First-principles data

When a neutral vacancy on the W sublattice in hP12-WB₂ (48-atom simulation cell) is calculated with GGA-PBEsol, the average outward displacement of the defect's nearest neighbors is -0.048 angstrom and the largest host-atom relaxation distance is 0.097 angstrom.
When a neutral Si vacancy in C54 TiSi2 in Fddd (36-atom cell) is calculated with GGA-PBEsol, the average outward displacement of the defect's nearest neighbors is -0.026 angstrom and the largest host-atom relaxation distance is 0.110 angstrom.
We ran GGA-PBEsol on a neutral Ti-on-Si antisite (site 2 of 2) in TiSiC2 in P3m1 (under -1.5% of biaxial strain in the (0001) plane (on the ordered crystal's own axes), 32-atom cell) and found that its average outward displacement of the defect's nearest neighbors is 0.100 angstrom and its largest host-atom relaxation distance is 0.105 angstrom.
When neutral Ag on the Sn site in SnNiAg₂ in P4/nmm (32-atom simulation cell) is calculated with GGA-PBEsol, the average outward displacement of the defect's nearest neighbors is -0.011 angstrom and the largest host-atom relaxation distance is 0.050 angstrom.
We ran GGA-PBE on a neutral I vacancy in NaLaBiI in P4/mmm (32-atom cell) and found that its average outward displacement of the defect's nearest neighbors is 0.077 angstrom and its largest host-atom relaxation distance is 0.112 angstrom.
We ran GGA-PBE on a neutral vacancy on the Ti sublattice in AgTi₂ in I4/mmm (27-atom simulation cell) and found that its average outward displacement of the defect's nearest neighbors is -0.023 angstrom and its largest host-atom relaxation distance is 0.077 angstrom.
We ran GGA-PBEsol on neutral Si on the Co site (next to 6 Co, 1 Ge and 6 Si) in ordered CoGe₀.₂₅Si₀.₇₅ in R3 (32-atom simulation cell) and found that its average outward displacement of the defect's nearest neighbors is 0.020 angstrom and its largest host-atom relaxation distance is 0.180 angstrom.
We ran PBE+D3(BJ) on a neutral vacancy on the Se sublattice (next to 3 Ta) in SnTaSe₄ in P3̄m1 (24-atom simulation cell) and found that its average outward displacement of the defect's nearest neighbors is 0.414 angstrom and its largest host-atom relaxation distance is 0.461 angstrom.